Ru (0001), bare, reaction HfCp(NMe2)3 → C11H22HfN3* + H* (by C-H scission; HfCp(NMe2)3 = (cyclopentadienyl)tris(dimethylamido)hafnium) at a full inhibitor layer of butylamine (bound by BuNH2 → C4H10N* + ½ H2; 2.5 per nm²), less one molecule per cell,, A = 1.57 nm² per cell by r2SCAN+rVV10 (remark: an unconfirmed saddle) → Bader atomic charge of the Ru atom taking part in the reaction, at the transition state 0.05 e, Bader atomic charge of the C atom taking part in the reaction, at the transition state -0.31 e, Bader atomic charge of the H atom taking part in the reaction, at the transition state -0.01 e